Ba₂Cu(BO₃)₂ in C2/m, at 300 K | r2SCAN | median speed of the phonons responsible for heat conduction along the hardest heat-flow direction: 1.5 km s⁻¹ | median heat-carrier lifetime in the least thermally conductive direction: 7.0 ps
CsV3O8 in P21/m, at 600 K | r2SCAN | κ-weighted median phonon group velocity for transport along the most conductive direction: 1.5 km s⁻¹ | median phonon scattering time for heat-carrying modes in the direction of best heat conduction: 2.3 ps
Na₂LiIrO₄ in P2/m, at 600 K | r2SCAN | κ-weighted median phonon group velocity for transport along the most conductive direction: 2.7 km s⁻¹ | median phonon scattering time for heat-carrying modes in the direction of best heat conduction: 1.8 ps
GeSeS in Pmm2, at 600 K | r2SCAN+rVV10 | median speed of the phonons responsible for heat conduction along the hardest heat-flow direction: 1.2 km s⁻¹ | median heat-carrier lifetime in the least thermally conductive direction: 12 ps
IrBr3 in C2/m, at 600 K | r2SCAN+rVV10 | median speed of the phonons responsible for heat conduction along the hardest heat-flow direction: 1.0 km s⁻¹ | median heat-carrier lifetime in the least thermally conductive direction: 20 ps
ordered WTe₁.₅Se₀.₅ in Pm, at 600 K | r2SCAN+rVV10 | median speed of the phonons responsible for heat conduction along the hardest heat-flow direction: 0.90 km s⁻¹ | median heat-carrier lifetime in the least thermally conductive direction: 57 ps
ordered PtSe₁.₅S₀.₅ in P3̄m1, at 300 K | r2SCAN+rVV10 | median speed of the phonons responsible for heat conduction along the hardest heat-flow direction: 0.67 km s⁻¹ | median heat-carrier lifetime in the least thermally conductive direction: 57 ps
W₃MoSe₄S₄ in P6̄m2, at 300 K | r2SCAN+rVV10 | median speed of the phonons responsible for heat conduction along the hardest heat-flow direction: 1.4 km s⁻¹ | median heat-carrier lifetime in the least thermally conductive direction: 100 ps
monoclinic InSe in C2/m, at 300 K | r2SCAN+rVV10 | κ-weighted median phonon group velocity for transport along the most conductive direction: 1.6 km s⁻¹ | median phonon scattering time for heat-carrying modes in the direction of best heat conduction: 22 ps
Hf₂N₂Se in P6₃/mmc, at 600 K | r2SCAN | median speed of the phonons responsible for heat conduction along the hardest heat-flow direction: 1.8 km s⁻¹ | median heat-carrier lifetime in the least thermally conductive direction: 8.5 ps
CsGdZnSe₃ in Cmcm, at 300 K | r2SCAN+rVV10 | κ-weighted median phonon group velocity for transport along the most conductive direction: 1.3 km s⁻¹ | median phonon scattering time for heat-carrying modes in the direction of best heat conduction: 10 ps
CdAs₂ in I4₁22, at 600 K | r2SCAN+rVV10 | κ-weighted median phonon group velocity for transport along the most conductive direction: 1.7 km s⁻¹ | median phonon scattering time for heat-carrying modes in the direction of best heat conduction: 7.3 ps